Computed values

Zr3NbC2N2 in P-6m2 / r2SCAN-L / formation energy from the elements -1.3 eV atom⁻¹
Pt2AgAu5 in I4/mmm / RPA@r2SCAN / formation energy from the elements 0.0 eV atom⁻¹